DFT results

At the rVV10 level, a sheet of Zr3NbTe8 [R-3m] (1 layer) (remark: doubtful) shows a WF of 4.90 eV. At the r2SCAN+D3(BJ) level, a Bi dopant on a S site (Bi_{S}) (site 2 of 2) in Ga3Se2S [P3m1] (1 in 6) shows an energy of substitution of 2.68 eV. According to HSE06+D3, an ultrathin sheet of GaSeF [Pnnm] (1 layer) has an E_vac − E_CBM of 4.17 eV. According to DFT (PBEsol), a (11-20)-cut slab of intermetallic CaPtAl2 (about 9 Å thick (on the ordered crystal's own axes), with Ga for the outermost Al) has a WF of 3.86 eV. According to HISS, Pb substituting for Ga in Nb2GaC MAX phase [P63/mmc] (1 in 8) has a mean density of states in a window of roughly ±0.4 eV centred on EF of 0.310 states/eV per atom. According to DFT (PBEsol), Ti substituting for V (site 1 of 2) in Ta3NbV2C6 [P4mm] (1 in 8) has an energy of substitution of -1.25 eV. At the r2SCAN+D3(BJ) level, Pt4SeS3O16 [Imm2] shows an effective mass of electrons of 0.66 m_0. According to r2SCAN meta-GGA, a (100) slab of hafnium tungsten titanium oxide Hf2WTiO8 [Cmm2] (10.0 Å film) (remark: doubtful) has a net magnetization of 0.17 μ_B/atom.